| Formula | Space group | System | Functional | Remark | Result |
|---|---|---|---|---|---|
| C₅CrHfTi₃ | R3m, No. 160 | -0.75% biaxial strain in the (0001) plane | DFT-r2SCAN | - | DOS within ~0.2 eV of EF 0.281 states/eV per atom; E_strain 2.144 meV per atom; mean in-plane stress σ∥ (positive = tensile) -4.280 GPa |
| Pd₂RuSi₄ | R3̄m, No. 166 | on the lattice of RuNi2Si4 | DFT-PBEsol | - | DOS within ~0.2 eV of EF 0.336 states/eV per atom |
| Ge₃OTi₄ | Cmmm, No. 65 | - | PBEsol+U | - | DOS within ~0.2 eV of EF 0.618 states/eV per atom |
| strontium copper oxychloride (Sr₂CuO₂Cl₂) | I4/mmm, No. 139 | - | SCAN+rVV10 | - | DOS within ~0.2 eV of EF 0.119 states/eV per atom |
| Fe5WSi4 | P4/mmm | - | HSE12s | - | DOS within ~0.2 eV of EF 0.174 states/eV per atom |
| BHf₄N₄Sn | I4/m, No. 87 | - | DFT (LDA) | - | DOS within ~0.2 eV of EF 0.266 states/eV per atom |
| Fe₅Ni₂PdPt₂ | P4/mmm, No. 123 | +2.4% biaxial strain in the (100) plane | SCAN+rVV10 | - | DOS within ~0.2 eV of EF 0.643 states/eV per atom; spin polarisation near the Fermi level -54.89 %; largest atomic spin magnetic moment 3.175 Bohr magnetons |
| V5Se2S2 | C2/m | +2.4% biaxial strain in the (001) plane | r2SCAN+D3(BJ) | - | DOS within ~0.2 eV of EF 0.675 states/eV per atom |
| MgSeTe₂Zn₂ | Immm, No. 71 | - | DFT-PBEsol | - | DOS within ~0.2 eV of EF 0.285 states/eV per atom |
| Ca₂GaPd₆ | C2/m, No. 12 | +1% uniaxial strain along [100] | r2SCAN+rVV10 | - | DOS within ~0.2 eV of EF 0.324 states/eV per atom |
| Fe₅Mn₂Ti | I4/mmm, No. 139 | at 2.5 GPa | DFT-PBEsol | doubtful | DOS within ~0.2 eV of EF 1.084 states/eV per atom; spin polarisation near the Fermi level -15.13 %; largest atomic spin magnetic moment 1.336 Bohr magnetons; magnetocrystalline anisotropy energy (positive for an easy axis) 0.078 meV per atom; MAE density (easy axis if positive) 1.160 MJ/m³; atomic orbital magnetic moment (most magnetic element) 0.041 Bohr magnetons |
| Co₃Ta | P6₃/mmc, No. 194 | - | DFT (LDA) | - | DOS within ~0.2 eV of EF 0.967 states/eV per atom |
| Ba₅Sn | P4/mmm, No. 123 | on the lattice of Ba5Ga | optPBE-vdW | doubtful | DOS within ~0.2 eV of EF 1.462 states/eV per atom |
| B₄V₃ | Immm, No. 71 | +1.5% uniaxial strain along [001] | optB88-vdW | - | DOS within ~0.2 eV of EF 0.426 states/eV per atom |
| FeMn | C2/m, No. 12 | - | DFT-r2SCAN | - | DOS within ~0.2 eV of EF 1.110 states/eV per atom; average vF 3.225 10⁵ m/s |
| B₂CaS₆Y | R3̄, No. 148 | - | WC | doubtful: the average over energy may be far from the value at the Fermi level itself, and can even change the other way | DOS within ~0.2 eV of EF 0.698 states/eV per atom |
| Ag2In3Sn | C2/m | - | DFT-PBEsol | - | DOS within ~0.2 eV of EF 0.411 states/eV per atom |
| barium iridate (BaIrO₃) | P6₃/mmc, No. 194 | - | r2SCAN+rVV10 | - | DOS within ~0.2 eV of EF 0.462 states/eV per atom |
| IrO₄W | Cmmm, No. 65 | -0.5% biaxial strain in the (100) plane | DFT-PBEsol | - | DOS within ~0.2 eV of EF 0.262 states/eV per atom; E_strain 1.208 meV per atom; mean in-plane stress σ∥ (positive = tensile) -3.232 GPa |
| Si₆VW₂ | Immm, No. 71 | at 16 GPa | DFT-PBEsol | - | DOS within ~0.2 eV of EF 0.282 states/eV per atom |
| AlCu₆Ti | Pmm2, No. 25 | - | DFT-PBEsol | - | DOS within ~0.2 eV of EF 0.470 states/eV per atom |
| Co₅Fe₂Ni₂Si | P4/mmm, No. 123 | - | OFR2 | - | DOS within ~0.2 eV of EF 1.813 states/eV per atom |
| Cr4BC | I422 | +1.6% biaxial strain in the (001) plane | MN12-SX | - | DOS within ~0.2 eV of EF 0.403 states/eV per atom |
| GeMn₄SiV₂ | P4/mmm, No. 123 | - | BEEF-vdW | - | DOS within ~0.2 eV of EF 0.926 states/eV per atom |